r²SCAN+rVV10 run on In2Ge2Te5 in P21/m, monoclinic finished: volume per atom = 31 Å3/atom
r²SCAN+rVV10 run on Ir3In3B in P-62m finished: formation enthalpy = -0.3 eV per atom
r²SCAN+rVV10 run on Ge3MoSe6 in P1, triclinic finished: formation enthalpy = -0.4 eV per atom
DFT (r2SCAN) run on V2CoRuAs2 in P21/m finished: incompressibility = 176 GPa